Computed values

## elementary step CHCHCC* + * → CHCC* + CH* on Cu(111)
r²SCAN+rVV10//rev-vdW-DF2 results
remark: not checked against measurements
reaction energy at infinite separation of the adsorbed species: 1.55 eV

## hydroxylated low-cristobalite SiO<sub>2</sub>(101) with 4.9 non-geminal silanols per nm², etch step (*O)2SiF2 + HF(g) → (*O)SiF3 + *OH (HF breaking the Si-O back bond, with a neighbouring group of the surface as the proton's relay; once the site has reacted with 1 HF), 1.63 nm² surface cell
rev-vdW-DF2//r²SCAN+rVV10 results
remark: r2SCAN+rVV10 missed its lab check on barriers
E(TS) − E(adsorbed state): 1.61 eV
TS energy relative to separated reactants: 1.05 eV
activation barrier in the reverse direction: 1.48 eV

## beta-Si<sub>3</sub>N<sub>4</sub> [P6<sub>3</sub>/m], substitutional Ge impurity at the N site (GeN), charge +2, spin 1/2, on the N site with 3 Si at a mean 1.73 Å, about C1 symmetry, nucleus: N with 3 Si at 1.68 to 1.75 Å, 3.24 Å from the atom with the most spin
r²SCAN on HSE06 geometries results
remark: this charge is never the stable one; in a test radical the isotropic part was over 25% off the all-electron value
a<sub>iso</sub>(¹⁴N): 7.02 MHz
¹⁴N anisotropic hyperfine constant b (A∥ = a + 2b): 2.51 MHz

## an O vacancy near the interface of amorphous Al2O3 on amorphous SiO2, 0.5 Å into the amorphous Al2O3 from interface 2, at a site bonded to 3 Al, Fermi level at the VBM of amorphous Al2O3, against O2 molecules
DFT (r2SCAN) results
remark: one site in one model; includes a wider rearrangement of the stack; not converged with the cell's size; a lower structure may be missing; not checked against measurements
formation energy for a defect charge of +2: 0.74 eV

## α-Al2O3 [R-3c], Na on Al's site, charge -2, atom: Al with 6 O at 1.89 to 1.93 Å, 2.7 Å from the defect
PBEsol ΔSCF on r²SCAN geometries results
remark: such values missed their lab check, which had only other elements
Al 2p core-level binding energy shift from the defect-free crystal: -1.11 eV

## gaseous TaH2Cl3, name: trichlorodihydridotantalum
B2GP-PLYP-D3(BJ)//ωB97X-D3(BJ) results
remark: not checked against measurements
vertical ionization potential: 10.59 eV
IE_ad (rearranged cation structure): 8.40 eV
EA (vertical): 1.41 eV
adiabatic electron affinity (AEA): 1.74 eV
VDE (anion): 2.05 eV

## asymmetric 52.2° grain boundary (3 -4 0)/(2 -11 10) (Σ75) in CsCl-type RuAl
LAK + Landauer transport results
remark: the same calculation in r2SCAN missed its lab check on pure metals' clean boundaries
RA product: 1.41 fΩ m²
mean electron reflection probability for incidence from the (3 -4 0) grain: 65.6 %
mean electron reflection probability for incidence from the (2 -11 10) grain: 65.8 %
Landauer G/A: 0.4650 ×10¹⁵ S/m²

## Cl-covered TiN(100) at a coverage of 1.4 Cl atoms/nm², starting from the clean surface, 0.71 nm² surface cell
rev-vdW-DF2//r²SCAN+rVV10 results
Φ: 4.50 eV
change in surface work function compared with the surface before modification: 1.31 eV

## pair of neutral Be and Cu atoms in vacuum, unrestricted formalism, lowest electronic state obtained
scalar-relativistic CCSD(T) results
remark: unlike r2SCAN's
excess of α over β electrons at an interatomic distance of 0.25 Å: 1
excess of α over β electrons at an interatomic distance of 0.3 Å: 1
excess of α over β electrons at an interatomic distance of 0.35 Å: 1
excess of α over β electrons at an interatomic distance of 0.6 Å: 1

## dissociation of adsorbed CH<sub>3</sub>C(O)C(CH)CH<sub>2</sub> into adsorbed CH<sub>2</sub>C(CH)C(CH<sub>2</sub>)O and H on Ru(10-11)
r²SCAN+rVV10//rev-vdW-DF2 results
remark: not checked against measurements
reaction energy at infinite separation of the adsorbed species: -0.41 eV

## SiI<sub>3</sub>N(CH<sub>3</sub>)<sub>2</sub> adsorbed on tetragonal MoSi<sub>2</sub>(110) with mixed Mo/Si termination
optB88-vdW//rev-vdW-DF2 results
remark: the same calculation in rev-vdW-DF2 missed its lab check on binding energies
adsorption free energy in the harmonic approximation at 200 °C and 10 Pa: -1.47 eV
adsorption free energy in the harmonic approximation at 300 °C and 10 Pa: -1.18 eV
adsorption free energy in the harmonic approximation at 400 °C and 10 Pa: -0.90 eV

## W [Im-3m], hop of a single Ag impurity into an adjacent W vacancy, jump vector (0.5, 0.5, 0.5) in fractional coordinates, jump length 2.74 Å
PBEsol + a wind-force scattering model results
remark: the same calculation in r2SCAN missed its lab check; its sign is often wrong in transition metals
wind effective charge–resistivity product K for current along the hop direction (negative if the atom is pushed with the electrons): -73 micro-ohm cm

## freestanding (001)-oriented HfO<sub>2</sub> thin film 8 cation layers thick, cut from the ferroelectric orthorhombic Pca2_1 phase, polar c axis, in-plane lattice parameters relaxed, as-cut surface areas, clean surfaces, faces labeled by the as-cut polarization
one-shot HSE06 on r²SCAN+rVV10 orbitals and geometries results
remark: not checked against measurements
energy of the uncleaved crystal above the bulk monoclinic phase (space group P21/c): 71.9 meV per cation

## 3C-GaP, P on the Ga site (PGa), lowest-energy configuration for each charge state
hybrid DFT (HSE06) results
remark: not checked against measurements
(+1/0) defect level above the top of the valence band: 1.22 eV
∂(ε(+1/0) − E<sub>VBM</sub>)/∂P: -11 meV/GPa
rate of change with pressure of E<sub>C</sub> − E<sub>T</sub> for the (+1/0) level: -10 meV/GPa

## gas-phase reaction WCl5 + cyclo[NHSiH2NHSiH2] → W(NHSiH2NHSiH2Cl)Cl4, second reactant: a molecular model of a silazane ring of two Si; surface modeled: silicon nitride
transition-state theory with Eckart tunneling on PBE0-D3(BJ)//ωB97X-D3(BJ) results
remark: not checked against measurements; a structure keeps a stray imaginary mode; overstated, as the saddle lies below the reactants; strong spin-orbit coupling is left out
log10 k at 100 °C (high-pressure limit, k in cm³ molecule⁻¹ s⁻¹): -9.6
log10 k at 200 °C (high-pressure limit, k in cm³ molecule⁻¹ s⁻¹): -9.6
log10 k at 300 °C (high-pressure limit, k in cm³ molecule⁻¹ s⁻¹): -10.0
log10 k at 400 °C (high-pressure limit, k in cm³ molecule⁻¹ s⁻¹): -10.6

## zincblende InP [F-43m], H–H defect pair (H<sub>i</sub>–H<sub>i</sub>), lowest-energy configuration for each charge state
hybrid DFT (HSE06) results
remark: the pair may not be bound
Fermi level above E<sub>V</sub> at which the stable charge state changes between +2 and 0, for a hydrostatic volume change of -1.5%: 0.114 eV
Fermi level above E<sub>V</sub> at which the stable charge state changes between +2 and 0, for a hydrostatic volume change of +1.5%: 0.269 eV
charge transition level ε(+2/0) relative to the VBM at -2% biaxial strain in the (001) plane, most favorable defect orientation: 0.056 eV
charge transition level ε(+2/0) relative to the VBM at +2% biaxial strain in the (001) plane, most favorable defect orientation: 0.175 eV
thermodynamic transition level (+2/0) relative to the valence band maximum, uniaxial stress along [110] giving -1% strain, energetically preferred orientation: 0.126 eV
thermodynamic transition level (+2/0) relative to the valence band maximum, uniaxial stress along [110] giving +1% strain, energetically preferred orientation: 0.198 eV

## Ta [Im-3m], uniaxial tension along [111] superimposed on a constant hydrostatic pressure of 4 GPa, other stress components relaxed, stress and strain relative to the hydrostatic state
DFT (PBEsol) results
true stress at 10% tensile strain: 12.9 GPa
true stress at 12.5% tensile strain: 15.7 GPa
true stress at 15% tensile strain: 18.7 GPa
true stress at 17.5% tensile strain: 21.5 GPa
true stress at 20% tensile strain: 24.1 GPa

## 3C-SiC [F-43m], substitutional Nb impurity at the Si site (NbSi), defects of charge +1 at 1 × 10²⁰ cm⁻³, no scattering by free electrons or holes
r²SCAN + T-matrix and Boltzmann transport results
remark: this method missed its lab check on dopants that give free carriers; the defect's scattering is probably a little low
mean inverse phonon lifetime at 2 THz from defect-induced force-constant changes alone: 0.19 ns⁻¹
mean inverse phonon lifetime at 3 THz from defect-induced force-constant changes alone: 0.98 ns⁻¹
mean inverse phonon lifetime at 4 THz from defect-induced force-constant changes alone: 3.3 ns⁻¹
mean inverse phonon lifetime at 6 THz from defect-induced force-constant changes alone: 22 ns⁻¹
mean inverse phonon lifetime at 8 THz from defect-induced force-constant changes alone: 90 ns⁻¹
mean inverse phonon lifetime at 12 THz from defect-induced force-constant changes alone: 32 ns⁻¹

## the gas-phase ligand exchange Ir(acac)(CO)2 + SiH(CH3)3 → IrH(CO)2 + Si(CH3)3(OC(CH3)(CHC(CH3)(O))), acac: acetylacetonate
ωB97X-D3(BJ) results
new Ir–H bond length in the first product: 1.54 Å
MBO(Ir–H) for the new bond in the first product: 0.97
net atomic charge of Ir in the first product by Hirshfeld partitioning: -0.01 e
distance between the newly bonded Si and O atoms in the second product: 1.68 Å
Mayer bond order of the new Si-O bond in the second product: 1.01
Hirshfeld charge on Si in the second product: 0.45 e

## ZB GaAs, Ir in an interstitial position (Ir<sub>i</sub>), net magnetization 1 μB (q = +2), 2 μB (q = +1)
HISS results
remark: the spin is unsure; such values missed their lab check
PL band width W(0 K) for electron capture by the +2 state: 0.11 eV

## pair of neutral Cr and Ir atoms in vacuum, state: lowest found, ratio: interaction energy / unscreened nuclear repulsion energy
scalar-relativistic r²SCAN results
remark: not checked against measurements
Coulomb screening factor for atoms 0.3 Å apart: 0.115
Coulomb screening factor for atoms 0.35 Å apart: 0.0894
Coulomb screening factor for atoms 0.4 Å apart: 0.0694
Coulomb screening factor for atoms 0.45 Å apart: 0.0546
Coulomb screening factor for atoms 0.5 Å apart: 0.0437
Coulomb screening factor for atoms 0.6 Å apart: 0.0286

## AlMe3 adsorbed on fluorinated bixbyite In2O3(111), with 3.4 bridging F per nm², coverage 0.56 per nm², reacted: split into AlC2H6 (on F) and CH3 (on O), 1 Al-C bond opened
rev-vdW-DF2//r²SCAN+rVV10 results
remark: not checked against measurements; electrons probably enter the slab's conduction band, so it's sensitive to the cell and method; counts from the monomer, though the vapour can be largely dimers; other products may be lower
reaction energy for chemisorption from the gas, with reaction at the surface (negative = exothermic): -2.78 eV

## anatase TiO2, (100) film at +0.5% biaxial strain, space group Imma, the ideal anatase cell's axes
DFT (PBEsol) results
remark: the same calculation in PBEsol on the r2SCAN+rVV10 structure missed its lab check
electronic dielectric constant along a: 6.92
clamped-ion permittivity along the b axis: 6.80
c-axis electronic dielectric constant: 6.28

## substitutional Mo on the W site in amorphous Ru<sub>46</sub>W<sub>28</sub>N<sub>26</sub>, averaged over sites
DFT (r2SCAN) results
remark: not checked against measurements; a learned potential made the glass; only 2 sites gave a value; sites were chosen for an easy hop of the host's atom
dopant–vacancy pair binding energy, adjacent W vacancy, positive if attractive: -0.05 eV
vacancy-mediated migration barrier into an adjacent W vacancy: 1.09 eV
excess activation energy of vacancy-mediated hopping over W's own (hop barrier difference less vacancy binding): -0.16 eV